## thermal ALD of TiSi2 on Si/Ti-terminated C54-TiSi2(131) (axes a < b < c) from Ti(C6H6)2, then Si2Cl6, then H2, doses: 10 Pa for 2 s then 100 Pa for 10 s then 100 Pa for 10 s, with 5 s purges
a mean-field microkinetic model on r2SCAN+rVV10//rev-vdW-DF2 (worse than guessing on published processes) results
remark: this model missed its lab check; the model has no sink for the precursor's carbon, so any that stays limits growth; no growth of TiSi2, with solid SiC favoured; that may be false, as this functional puts deposition too far uphill
net growth per cycle of silicon at a deposition temperature of 100 °C: 0.00 atoms/nm²
net growth per cycle of titanium at a deposition temperature of 100 °C: 0.00 atoms/nm²
net growth per cycle of silicon at a deposition temperature of 200 °C: 0.00 atoms/nm²
net growth per cycle of titanium at a deposition temperature of 200 °C: 0.00 atoms/nm²